DFT results

chalcopyrite silver indium telluride, at 300 kelvin
functional: r2SCAN+rVV10
median free path of the heat carriers: 91 nm
median group velocity vg of the heat carriers: 1.5 km/s
thermal-conductivity-weighted median phonon lifetime: 66 ps

BaGeB2Se6 (P1), at 600 kelvin
functional: r2SCAN
median free path of the heat carriers: 16 nm
median group velocity vg of the heat carriers: 2.0 km/s
thermal-conductivity-weighted median phonon lifetime: 6.9 ps